Calculated properties

Compound & Space group & Theory & Bulk modulus B [GPa] \\
\hline
TiV2Rh9 & P-3m1 & MACE-MPA-0 (machine-learned potential) & 249 \\
Zr$_{2}$VRe & R-3m & SevenNet-l3i5 (machine-learned potential) & 145 \\